Calculated properties

According to hybrid DFT (HSE06), a Si vacancy with added 2 H near the interface of amorphous SiO2 on amorphous InGaZnO4 (1.8 Å into the amorphous SiO2 from interface 1) (remark: one site in one model; includes a wider rearrangement of the stack; not checked against measurements) has an E_bind (>0 if bound) with respect to 2 separate H_i at 4.1 Å inside a-SiO2, EF at the a-InGaZnO4 valence-band maximum of 0.10 eV and an EB (bound if positive) relative to 2 separate interstitial H atoms at 4.1 Å in a-SiO2, for EF = E_midgap(a-InGaZnO4) of 2.50 eV.